Sr2ScAgF8 (space group I4/mmm) | PET-MAD-S 1.6+D3(BJ) (machine-learned potential) | formation enthalpy: -3.8 eV atom⁻¹
cubic perovskite BaNbO<sub>3</sub> | mBEEF | density of electronic states g(E) within roughly 0.2 eV on either side of the Fermi level: 0.257 states/eV per atom
MgScRh4 (space group F-43m), on the lattice of MgLaRh4 | r2SCAN | calculated band gap: 0.0 eV
NaLi<sub>2</sub>MoF<sub>6</sub> (space group #148), -3% axial strain in the [0001] direction | HSE06 | lowest optical-branch frequency at the BZ center (negative for an imaginary mode): 111.8 cm-1
Nb4W3Mo2 (space group P-3m1) | r2SCAN | phonon-limited basal-plane resistivity at 300 K: 4.957 uOhm cm | phonon-limited resistivity along the c axis at 300 K: 6.096 uOhm cm | electron-phonon coupling constant λ: 0.239 | electron mean free path at 300 K: 17.14 nm
WTaS<sub>3</sub>Se (space group #156) | LDA | density of electronic states g(E) within roughly 0.2 eV on either side of the Fermi level: 0.404 states/eV per atom
Ag<sub>3</sub>Pd (space group #221), using the Ag<sub>3</sub>Cu cell parameters | PET-OMAD-S (machine-learned potential) | lowest optical-branch frequency at the BZ center (negative for an imaginary mode): 136.3 cm-1
AlP (space group #136), biaxial ε<sub>∥</sub> = +1.5%, (100) plane | r2SCAN | volume per atom: 22 A^3/atom
LuTaO<sub>4</sub> (space group #119) | PBEsol (remark: doubtful: the cell is unstable against strain in DFT) | elastic constant C<sub>11</sub>: 358.3 GPa | elastic constant C<sub>12</sub>: 101.8 GPa | elastic constant C<sub>13</sub>: 127.8 GPa | elastic constant C<sub>33</sub>: 197.0 GPa | elastic constant C<sub>44</sub>: -7.02 GPa
tetragonal CHN, at 1.5 GPa | LDA | calculated E<sub>g</sub>^dir: 5.615 eV
AlB<sub>4</sub>N<sub>5</sub> (space group #160), at 10 GPa | WC | calculated E<sub>g</sub>^dir: 3.918 eV
YAgAs (space group #187), using the YPdAs cell parameters | PBEsol | in-plane ρλ product: 15.47 10⁻¹⁶ Ω m² | c-axis resistivity scaling figure of merit (ρ<sub>0λ</sub>): 12.77 10⁻¹⁶ Ω m²